TiV3In2Ge2 (#156) by r²SCAN → volumetric mass density 6.735 g/cm3, average nearest-neighbor distance ⟨d_NN⟩ 2.533 angstrom, lattice parameter a 3.400 angstrom, c 14.18 angstrom, mean Ge-site bond distance (CN = 6) 2.435 angstrom